Relaxed structures from a DFT study of randomly placed Ru atoms on Al sites in Al (Fm-3m); 2.9 per 100 lattice sites

They can include metastable forms, forms that only their symmetry keeps from distorting, and reference structures, such as a clean host or a free molecule. Many lattices were held, and may come from another functional. Learned potentials proposed many of the starting structures, and made any amorphous part.

A periodic cell (202 Al and 6 Ru atoms), relaxed in PBEsol with the lattice free:
208
Lattice="3.994 -10.0135 10.0329 3.962 -7.9722 -11.988 13.941 6.0024 0.0093" pbc="T T T"
Al 6.13 -8.061 -10.053
Al 7.944 -5.988 -10.054
Al 11.839 -6.029 -9.969
Al 13.931 -4.071 -10.015
Al 9.927 -4.008 -10.018
Al 17.859 -4.014 -10.009
Al 15.895 -1.972 -10.012
Al 17.882 -5.947 -8.078
Al 15.909 -4.037 -8.064
Al 5.967 -9.977 -8.046
Al 9.91 -9.967 -8.027
Al 7.951 -8.057 -7.992
Al 3.97 -8.005 -8.018
Al 11.919 -7.983 -8.017
Al 6.003 -6.039 -8.029
Al 9.878 -6.026 -8.014
Al 13.972 -5.977 -8.04
Al 7.945 -3.98 -7.977
Al 11.95 -4.006 -7.999
Al 13.961 -2.004 -7.981
Al 15.933 0.014 -8.013
Al 5.974 -11.955 -6.012
Al 9.927 -11.96 -5.989
Al 11.949 -9.972 -5.998
Al 5.939 -7.98 -5.984
Al 9.933 -7.997 -5.996
Al 13.938 -7.962 -6.017
Al 17.91 -7.949 -6.013
Al 7.943 -5.964 -5.963
Al 11.93 -5.984 -5.999
Al 15.916 -5.983 -5.964
Al 5.916 -3.997 -5.961
Al 9.953 -3.976 -5.975
Al 13.962 -3.966 -5.997
Al 17.873 -3.979 -6.005
Al 7.944 -1.983 -5.967
Al 11.969 -1.957 -5.957
Al 7.945 -9.976 -5.923
Al 3.934 -5.984 -5.934
Al 2.006 -4.026 -5.918
Al 15.93 -1.92 -5.94
Al 13.996 0.026 -5.919
Al 7.942 -11.988 -3.968
Al 11.944 -11.967 -3.978
Al 15.927 -11.97 -3.958
Al 5.946 -9.971 -3.976
Al 9.953 -9.985 -3.958
Al 13.93 -9.975 -3.981
Al 17.912 -9.991 -3.969
Al 7.955 -7.965 -3.961
Al 11.942 -7.976 -3.981
Al 15.924 -7.985 -3.978
Al 19.909 -7.997 -3.976
Al 3.914 -7.939 -3.993
Al 5.976 -5.956 -3.955
Al 9.964 -5.965 -3.982
Al 13.925 -5.974 -3.974
Al 17.922 -5.992 -3.978
Al 3.928 -4.001 -3.957
Al 7.935 -3.963 -3.957
Al 11.948 -3.953 -3.975
Al 15.929 -4.006 -3.983
Al 13.995 -1.901 -3.976
Al 11.887 0.025 -3.971
Ru 15.928 0.037 -3.964
Al 14.035 1.978 -3.96
Al 9.959 -13.997 -3.946
Al 5.924 -1.986 -3.928
Al 9.914 -1.953 -3.94
Al 7.908 0.04 -3.857
Al 3.913 -6.025 -2.05
Ru 3.969 -2.074 -2.13
Al 9.977 -16.045 -1.962
Al 15.918 -14.083 -1.989
Al 7.956 -14.006 -1.973
Al 11.967 -13.94 -1.981
Al 17.902 -12.053 -1.952
Al 5.968 -11.989 -1.971
Al 9.95 -11.975 -1.962
Al 13.965 -11.995 -1.984
Al 7.948 -9.99 -1.962
Al 11.955 -9.973 -1.961
Al 15.931 -9.992 -1.96
Al 19.914 -10.006 -1.965
Al 5.939 -7.973 -1.989
Al 9.952 -7.97 -1.975
Al 13.941 -7.984 -1.967
Al 17.921 -7.997 -1.967
Al 7.946 -5.967 -1.96
Al 11.945 -5.969 -1.961
Al 15.926 -5.989 -1.968
Al 2.066 -3.952 -2.004
Al 9.952 -3.973 -1.969
Al 17.892 -3.972 -1.992
Al 5.869 -3.933 -1.977
Al 13.953 -3.948 -1.988
Al 11.983 -1.94 -1.99
Al 15.912 -1.929 -2.015
Al 9.92 0.088 -1.955
Al 14.023 0.053 -2.008
Al 12.003 1.982 -2.04
Al 13.965 3.972 -1.954
Al 7.937 -1.995 -1.921
Al 5.848 -0.031 -1.918
Al 5.969 1.945 -0.052
Al 8.01 -16.052 0.007
Al 9.973 -14.01 0.016
Al 7.965 -12.007 0.032
Al 11.963 -11.98 0.039
Al 15.933 -12.021 0.046
Al 5.957 -9.985 0.03
Al 9.955 -9.981 0.04
Al 17.911 -9.996 0.042
Al 3.952 -7.984 -0.002
Al 7.947 -7.99 0.031
Al 11.945 -7.977 0.037
Al 19.926 -8.005 0.039
Al 5.938 -5.96 0.016
Al 9.937 -5.97 0.042
Al 13.934 -5.977 0.043
Al 17.913 -5.997 0.049
Al 3.985 -4.009 -0.018
Al 11.966 -3.967 0.018
Al 15.917 -3.977 0.032
Al 7.878 -3.935 0.025
Al 2.364 -1.909 0.005
Al 5.615 -1.886 -0.019
Al 9.977 -1.935 0.012
Al 13.948 -1.93 0.021
Al 7.944 0.046 -0.038
Al 11.958 0.105 0.045
Ru 3.979 0.216 -0.016
Al 9.941 1.987 0.007
Al 11.929 3.885 0.027
Al 13.966 5.906 0.023
Al 13.949 -9.995 0.051
Al 15.938 -7.988 0.054
Al 15.945 0.066 0.088
Al 13.996 2.047 0.056
Al 5.82 -0.061 1.909
Al 7.971 -14.055 2.032
Al 5.977 -12.022 2.03
Al 9.943 -12.013 2.039
Al 7.968 -10.006 2.031
Al 11.94 -9.998 2.047
Al 5.982 -8.012 2.036
Al 9.937 -7.984 2.041
Al 13.942 -7.996 2.049
Al 3.989 -6.037 2.036
Al 7.939 -5.975 2.025
Al 11.943 -5.993 2.04
Al 9.949 -3.996 2.023
Al 13.949 -3.998 2.039
Al 2.101 -3.892 1.973
Al 5.907 -3.899 1.984
Al 11.955 -2.014 2.008
Al 15.931 -1.995 2.046
Al 7.95 -1.948 1.962
Al 9.996 0.078 1.978
Al 13.901 0.079 2.005
Ru 11.928 1.992 1.992
Al 13.945 -12.004 2.065
Al 15.941 -10.011 2.065
Al 17.94 -8.026 2.075
Al 15.94 -5.997 2.062
Al 17.919 -4.001 2.054
Ru 4.015 -2.051 2.136
Al 11.954 0.06 3.93
Al 7.955 -12.03 4.011
Al 5.999 -10.017 4.047
Al 7.979 -8.001 4.044
Al 11.921 -8.02 4.034
Al 5.964 -5.965 4.016
Al 3.99 -3.952 3.984
Al 7.953 -3.98 4
Al 11.955 -4.004 4.035
Al 9.978 -1.973 3.977
Al 13.935 -1.98 4.01
Al 15.928 0.056 3.98
Al 9.951 -10.004 4.081
Al 13.904 -9.99 4.091
Al 3.995 -8.025 4.058
Al 15.96 -8.022 4.073
Al 9.974 -6.015 4.07
Al 13.921 -6.026 4.073
Al 17.946 -6.024 4.08
Al 15.933 -4.012 4.065
Al 3.999 -6.034 6.039
Al 7.99 -6.009 6.038
Al 9.985 -4.032 6.035
Al 11.955 -1.998 6.006
Al 15.927 -2.005 6.019
Al 6.031 -11.969 6.094
Al 7.998 -10.049 6.07
Al 6.026 -8.051 6.074
Al 13.867 -8.018 6.107
Al 11.932 -6.085 6.117
Al 15.926 -6.039 6.069
Al 13.929 -4.049 6.06
Al 17.959 -4.036 6.088
Al 9.977 -8.054 6.166
Al 6.144 -10.099 8.112
Al 4.021 -8.07 8.052
Al 7.948 -8.014 8.083
Ru 11.952 -8.029 8.079
Al 10.01 -6.084 8.056
Al 13.897 -6.108 8.064
Al 15.942 -4.041 8.053

A periodic cell (202 Al and 6 Ru atoms), relaxed in PBEsol with the lattice free:
208
Lattice="4.0427 -7.9728 -11.9673 -11.9809 4.0414 -7.9657 7.9684 11.9669 -4.0333" pbc="T T T"
Al -1.904 4.009 -21.988
Al 0.05 6.012 -21.995
Al -3.94 0.058 -19.968
Al -1.899 2.029 -19.99
Al 0.1 3.98 -20.029
Al -3.938 4.051 -19.952
Al -1.934 6.021 -19.966
Al 2.029 6.017 -19.996
Al 5.986 5.982 -19.963
Al 0.048 8.038 -19.973
Al -5.932 -1.931 -19.945
Al -5.912 -3.947 -17.969
Al -3.912 -1.982 -17.988
Al -1.931 0.036 -17.966
Al 0.05 2.018 -17.981
Al 4.004 2.007 -17.996
Al -3.933 2.052 -17.962
Al 2.024 4.026 -17.973
Al 5.98 4.011 -17.993
Al -1.92 4.051 -17.955
Al 3.989 6.024 -17.953
Al 0.056 6.051 -17.961
Al -1.96 8.025 -17.984
Al 2.044 8.038 -18.008
Al -7.939 -1.939 -17.93
Al 2.015 0.024 -17.911
Al -5.934 0.066 -17.949
Al -3.961 6.035 -17.944
Al 0.069 10.019 -17.949
Al -3.918 -3.987 -15.99
Al 0.012 -4.004 -15.999
Al 2.024 -2.03 -15.996
Al -3.942 0.041 -15.985
Al 4.021 0.017 -15.967
Al 2.015 2.026 -15.957
Al 6.017 2.009 -16.001
Al 3.989 4.036 -15.967
Al 8.009 4.007 -16.002
Al 5.973 6.026 -15.964
Al -3.963 8.056 -15.952
Al -1.951 10.018 -16.016
Al -1.976 -1.957 -15.934
Al -5.906 -1.939 -15.94
Al 0.023 0.025 -15.944
Al -7.943 0.053 -15.935
Al -5.933 2.035 -15.925
Al -1.979 2.03 -15.936
Al -3.951 4.053 -15.95
Al 0.023 4.061 -15.935
Al -5.944 6.055 -15.935
Al -1.943 6.069 -15.941
Al 1.98 6.067 -15.919
Al 3.924 7.987 -15.917
Al 0.073 8.055 -15.922
Al 2.042 10.02 -15.915
Al 0.027 -5.965 -13.965
Al 2.04 -3.992 -14.015
Al 0.012 -1.968 -13.961
Al 4.026 -1.99 -13.986
Al 2.02 0.008 -13.968
Al 6.034 0.012 -13.985
Al 4.011 2.014 -13.974
Al 8.023 1.996 -13.99
Al 1.974 4.004 -13.956
Al 6.006 4.009 -13.987
Al 10.017 3.986 -14.001
Al 8.008 6.006 -13.987
Al 3.924 6.055 -13.978
Ru 1.996 8.038 -14.027
Al 6.004 8.033 -14.02
Al -1.995 8.107 -13.971
Al 0.049 9.984 -13.951
Al 3.931 10.034 -14.002
Al -1.993 -3.923 -13.92
Al -3.991 -1.924 -13.86
Al -9.944 0.046 -13.947
Al -5.915 0.033 -13.874
Al -2.053 0.01 -13.883
Al -7.929 2.034 -13.93
Al -3.972 1.981 -13.899
Al -0.03 2.006 -13.943
Al -5.913 4.033 -13.931
Al -1.995 4.018 -13.927
Al -3.922 6.089 -13.918
Al 0.02 6.148 -13.934
Al -5.932 8.046 -13.933
Al -3.931 10.026 -13.93
Al -1.967 11.996 -13.942
Al 3.96 8.013 -12.07
Al 2.009 9.892 -12.06
Ru -1.931 10.099 -12.117
Al 2.022 -5.954 -11.969
Al 4.033 -3.977 -11.973
Al 0.027 -3.946 -11.967
Al 2.026 -1.982 -11.962
Al 6.036 -1.993 -11.989
Al 0.03 0.005 -11.978
Al 4.02 0.007 -11.978
Al -5.919 1.966 -11.961
Al 2.006 2.009 -11.981
Al 6.012 2.012 -11.973
Al -9.986 2.084 -11.988
Al -7.945 4.035 -11.962
Al 3.971 4.048 -11.995
Al 8.014 3.987 -11.984
Al 0.001 4.065 -11.967
Al 5.972 6.03 -12.014
Al 10.009 5.996 -12.01
Al 1.948 6.134 -12.024
Al 7.988 8.014 -12.024
Al -0.125 8.073 -11.975
Al -5.979 10.011 -11.972
Al -3.937 11.966 -11.997
Al 0.041 11.98 -12.035
Al -2.027 14.069 -12.029
Al -2.08 -1.922 -11.917
Al -7.984 0.04 -11.889
Ru -4.025 0.013 -11.894
Al -2.076 1.95 -11.943
Al -3.979 4.053 -11.917
Al -1.975 6.039 -11.91
Al -5.926 6.068 -11.946
Al -3.776 8.09 -11.91
Al -0.166 9.932 -10.107
Al -3.754 9.957 -10.073
Al -1.951 12.013 -10.125
Al 1.939 11.99 -10.087
Al 0.033 13.978 -10.099
Al 2.039 -3.967 -9.966
Al 4.019 -1.976 -9.965
Al 0.003 -1.943 -9.98
Al -2.065 0.031 -9.971
Al 6.013 -0.004 -9.982
Al -4.035 1.966 -9.951
Al -0.024 1.976 -10.029
Al 4.001 2.012 -9.974
Al -2.009 3.907 -9.957
Al 1.974 3.999 -9.955
Al 5.987 4.012 -9.997
Al -9.967 4.054 -9.998
Al -7.961 6.007 -9.963
Al -3.929 6.028 -9.972
Al 3.959 6.017 -10.008
Al 8.002 5.989 -10.021
Al -0.025 6.076 -10.01
Al 1.988 8.028 -9.983
Al 5.988 8 -10.01
Al -5.962 8.059 -10.014
Al 3.964 10.012 -10.042
Al 2.001 0.041 -9.945
Al -5.947 0.085 -9.918
Al -7.924 2.015 -9.922
Al -5.962 3.942 -9.937
Ru -1.997 7.888 -9.901
Al -3.915 8.012 -8.055
Al -0.039 11.961 -8.091
Al 3.965 12.012 -8.071
Al -2.011 -1.936 -7.99
Al 4.007 0.014 -7.955
Ru -5.999 2.041 -7.985
Al -4.004 3.936 -8.002
Al -7.916 3.985 -7.999
Al -0.033 3.954 -7.974
Al 3.997 3.98 -7.958
Al -1.979 6.002 -8.013
Al 1.948 6.001 -7.994
Al 5.989 5.989 -8.014
Al -5.946 6.079 -8.031
Al -0.064 8.015 -8.049
Al 3.993 7.996 -8.012
Al 8.004 7.952 -7.994
Al -1.982 9.948 -8.024
Al 1.946 9.987 -8.042
Al 5.996 10.007 -8.042
Al 2.002 -1.957 -7.949
Al -4.056 0.072 -7.938
Al 0.011 0.062 -7.921
Al -1.94 1.97 -7.941
Al 1.95 2.02 -7.941
Al -5.978 3.978 -6.066
Al 3.98 10.005 -6.063
Al 5.978 11.993 -6.068
Al 0.006 -2.015 -5.974
Al -1.979 0.08 -6.003
Al 1.967 0.061 -5.997
Al -4.1 2.003 -6.042
Ru 0.035 2.023 -6.005
Al 4.052 1.985 -5.991
Al -1.984 3.922 -6.025
Al 1.929 3.964 -6.023
Al -3.996 5.981 -6.043
Al 3.988 5.983 -6.008
Al -0.033 6.058 -6.029
Al 1.986 7.999 -6.01
Al 6.005 7.961 -6.006
Al 7.991 9.95 -6.027
Al -0.004 0.074 -4.073
Al -1.966 2.013 -4.068
Al 1.965 1.992 -4.061
Al -0.015 3.944 -4.081
Al 3.971 3.963 -4.029
Al 1.965 5.957 -4.038
Al 3.975 7.983 -4.033
Al 5.959 9.971 -4.045
Al -0.015 2.005 -1.982
Al 1.979 3.968 -2.05
Al 3.976 5.974 -2.038
Al -0.008 0.014 -0.015

A periodic cell (202 Al and 6 Ru atoms), relaxed in PBEsol with the lattice free:
208
Lattice="-0.0046 7.9652 11.9465 0.0017 -11.986 7.9898 16.0093 -0.0045 -0.0032" pbc="T T T"
Al 3.979 -0.031 0.037
Al 12.042 -0.023 0.015
Al 0.052 -0.044 0.063
Ru 4.099 -1.998 1.883
Al 8.048 -2.013 1.973
Al 12.057 -2.004 2.043
Al 5.943 -0.049 1.977
Al 10.032 -0.014 2.003
Al 15.974 -1.995 2.112
Al 2.05 -0.214 2.086
Al 14.035 -0.078 2.064
Al 3.932 -3.814 3.927
Al 5.992 -2.004 3.907
Al 3.93 -0.19 3.918
Al 5.963 1.962 3.949
Al 5.976 -5.958 3.986
Al 7.979 -3.992 3.971
Al 12.074 -3.982 3.976
Al 15.999 -3.928 3.978
Al 9.97 -2.012 3.992
Ru 13.936 -2 4.006
Al 0.009 -0.097 3.988
Al 12.05 -0.053 3.985
Al 7.973 -0.017 3.962
Al 2.018 1.949 3.956
Al 9.998 1.984 3.977
Al 14.018 2.022 3.979
Ru 1.944 -2.001 4.116
Al 1.979 -8.054 5.924
Al 0.002 -5.987 5.902
Al 3.951 -5.979 5.921
Al 1.973 -3.951 5.908
Al 5.948 -3.96 5.947
Al 14.037 -3.941 5.906
Al 12.05 -2.014 5.927
Al 15.997 -2.014 5.893
Al 1.984 -0.077 5.928
Al 5.953 -0.054 5.935
Al 14.027 -0.088 5.902
Al 0.024 1.96 5.915
Al 3.956 1.963 5.928
Al 5.968 -8.002 5.977
Al 10.01 -7.983 6.002
Al 14.046 -8.036 6.024
Al 7.984 -5.98 5.985
Al 12.066 -6.004 5.959
Al 10.032 -4.012 5.955
Al 3.925 -2.012 5.979
Al 7.982 -2.006 5.986
Al 10.019 -0.021 5.961
Al 7.983 1.964 5.966
Al 12.034 1.957 5.964
Al 10.001 3.967 5.976
Al 1.98 -5.986 7.908
Al 5.962 -6.001 7.944
Al 0.021 -3.98 7.947
Al 12.031 -3.987 7.95
Al 16.001 -0.052 7.917
Al 12.028 -0.038 7.936
Al 5.978 1.979 7.948
Al 14.035 1.971 7.926
Al 3.981 3.978 7.925
Al 5.956 -9.99 8.006
Al 10.022 -10.007 7.987
Al 14.055 -10.013 8.018
Al 0.049 -8.009 7.991
Al 3.958 -7.98 7.964
Al 7.995 -7.99 7.971
Al 12.022 -8.002 7.988
Al 10.017 -5.991 7.96
Al 14.05 -5.996 7.958
Al 3.959 -4.009 7.974
Al 7.99 -4.012 7.971
Al 1.987 -2.01 8.029
Al 5.982 -2.012 7.994
Al 10.008 -2.01 7.963
Al 14.016 -2.027 8.006
Al 3.979 -0.026 7.964
Al 7.999 -0.012 7.97
Al 1.975 1.979 7.96
Al 10.017 1.967 7.964
Al 0.016 3.978 7.95
Al 7.993 3.968 7.972
Al 12.017 3.962 7.978
Al 2.005 -10.046 8.069
Al 8 -6.009 9.949
Al 14.012 -0.008 9.933
Al 3.982 5.989 9.887
Al 12.008 5.965 9.948
Al 0.03 -10.038 10.034
Al 3.967 -9.969 10.011
Al 7.989 -9.99 9.954
Al 12.04 -10.016 9.979
Al 5.963 -7.967 9.974
Al 9.999 -8.013 9.955
Al 14.051 -7.979 9.979
Al 2.002 -7.936 10.02
Al 0.046 -5.991 10.016
Al 3.939 -5.987 10.011
Al 12.006 -6.003 9.954
Al 1.98 -4.037 10.021
Al 5.967 -4.025 9.974
Al 10.019 -3.99 9.969
Al 14.037 -4.023 9.996
Al 3.975 -2.029 9.994
Al 7.997 -2.014 9.953
Al 12.036 -1.988 9.992
Al 15.997 -2.011 10.016
Al 1.987 0.015 9.986
Al 5.997 -0.013 9.957
Al 10.009 -0.022 9.958
Al 4.003 1.988 9.967
Al 7.988 1.998 9.976
Al 12.025 1.953 9.982
Al 16.005 1.976 10.006
Al 2.006 3.966 9.999
Al 5.977 3.993 9.974
Al 10.019 3.96 9.969
Al 14.019 3.952 9.957
Al 0.033 5.989 9.951
Al 7.997 5.967 9.954
Ru 1.982 -5.986 11.942
Al 10.002 -6.003 11.948
Al 1.972 -1.947 11.948
Al 7.995 -0.011 11.941
Al 10.02 5.958 11.936
Al 14.029 5.978 11.905
Al 7.992 -8.019 11.953
Al 12.007 -8.005 11.956
Al 0.057 -7.937 11.97
Al 3.941 -7.934 11.962
Al 6.014 -5.989 11.97
Al 13.988 -6.001 11.977
Al 0.054 -4.02 11.992
Al 3.904 -4.03 11.976
Al 8.006 -4.005 11.954
Al 12.032 -3.983 11.985
Al 5.985 -2.014 11.962
Al 10.032 -1.992 11.963
Al 14.033 -1.966 12.031
Al 3.984 -0.022 11.982
Al 12.082 -0.011 12.016
Al 15.976 -0.018 12.048
Al 14.034 1.93 12.037
Al 1.98 2.019 12.048
Al 5.973 1.989 11.99
Al 10.048 1.975 11.976
Al 3.993 4.021 12.006
Al 7.985 3.987 11.962
Al 12.052 3.959 11.999
Al 2.064 5.966 11.961
Al 5.952 5.969 11.963
Al 7.972 7.943 11.953
Al 0.009 4.012 12.059
Al 1.997 -7.959 13.903
Al 5.961 -8.001 13.932
Al 14.044 -7.989 13.947
Al 0.077 -5.993 13.923
Al 3.913 -5.981 13.914
Al 9.981 -0.014 13.946
Al 8.002 1.979 13.941
Al 5.954 4.026 13.937
Al 8.001 -6.007 13.956
Al 12.012 -6.016 13.962
Al 14.066 -4.055 13.965
Al 1.987 -4 13.963
Al 5.938 -4.019 13.957
Al 10.01 -4.013 13.96
Al 0.028 -1.994 13.996
Al 3.921 -2.045 13.987
Al 8.003 -2.021 13.956
Al 12.067 -1.967 13.957
Al 2.023 -0.076 14.016
Ru 14.063 -0.052 13.953
Al 5.973 -0.037 13.979
Al 12.099 1.936 13.969
Al 15.971 1.946 14.001
Al 3.966 1.965 13.991
Al 10.046 3.972 13.958
Al 14.021 4.056 14.022
Al 2.048 4.194 14.034
Al 5.987 -6.01 15.93
Al 0.062 -3.963 15.927
Al 3.912 -3.984 15.922
Al 12.033 -3.995 15.94
Ru 1.976 -2.017 15.947
Al 6.02 -2.04 15.947
Al 10.029 -2 15.941
Al 14.003 -1.976 15.88
Al 0.001 -0.088 15.907
Al 12.06 -0.032 15.9
Al 14.021 1.864 15.897
Al 1.978 1.999 15.897
Al 10.041 1.952 15.929
Al 1.997 -6.047 15.974
Al 10.001 -6.022 15.969
Al 14.031 -6.021 15.96
Al 8 -4.015 15.959
Al 3.942 -0.086 15.955
Al 7.998 -0.009 15.965
Al 1.996 -3.978 17.917
Al 5.95 -4.025 17.946
Al 10.018 -4.004 17.933
Al 14.053 -3.983 17.916
Al 0.043 -2.028 17.88
Al 3.94 -2.026 17.889
Al 12.027 -2 17.927
Al 7.989 -2.032 17.964
